ScPt7 (space group Fm-3m) was studied in PBEsol, where its elastic shear modulus equals 80 GPa and its modulus of elasticity equals 217 GPa.
Within r2SCAN, RbHf7N8 (space group P-6m2, no. 187) is found to have an elastic shear modulus of 122 GPa and a modulus of elasticity of 306 GPa.
Within r2SCAN, La12CuIr5O36 (space group P-1, no. 2) is found to have an elastic shear modulus of 37 GPa and a modulus of elasticity of 96 GPa.
Within r2SCAN, Fe2CoNiSb8 (space group P-1, no. 2) is found to have an elastic shear modulus of 66 GPa and a modulus of elasticity of 161 GPa.
BaYB12 (space group P4/mmm) was studied in r2SCAN+rVV10, where its elastic shear modulus equals 118 GPa and its modulus of elasticity equals 287 GPa.
Within r2SCAN, Zn23Cr7TiSnN32 (space group Cm, no. 8) is found to have an elastic shear modulus of 66 GPa and a modulus of elasticity of 175 GPa.
Within r2SCAN, Mo2MnC2 (space group Cmcm, no. 63) is found to have an elastic shear modulus of 129 GPa and a modulus of elasticity of 334 GPa.
Mg5PtV12O36 (space group P-1, no. 2) was studied in r2SCAN, where its elastic shear modulus equals 36 GPa and its modulus of elasticity equals 90 GPa.
Within r2SCAN+rVV10, Sn3O4 (space group P21/c) is found to have an elastic shear modulus of 35 GPa and a modulus of elasticity of 82 GPa.
Within r2SCAN+rVV10, V2O5·3H2O (space group C2, no. 5) is found to have an elastic shear modulus of 14 GPa and a modulus of elasticity of 37 GPa.
Zr9Sn4C6 (space group R-3m, no. 166) was studied in r2SCAN, where its elastic shear modulus equals 98 GPa and its modulus of elasticity equals 241 GPa.
Within r2SCAN+rVV10, Pb3Ir2S3 (space group R-3) is found to have an elastic shear modulus of 56 GPa and a modulus of elasticity of 142 GPa.
YScO3 (space group Ibca, no. 73) was studied in r2SCAN, where its elastic shear modulus equals 74 GPa and its modulus of elasticity equals 192 GPa.
Within r2SCAN, ScCo7Ga16 (space group I4/mmm) is found to have an elastic shear modulus of 53 GPa and a modulus of elasticity of 135 GPa.
Within r2SCAN, Mg6Al2O9 (space group P-31m) is found to have an elastic shear modulus of 132 GPa and a modulus of elasticity of 314 GPa.
Ti2WO6 (space group P-31m) was studied in r2SCAN+U, where its elastic shear modulus equals 117 GPa and its modulus of elasticity equals 301 GPa.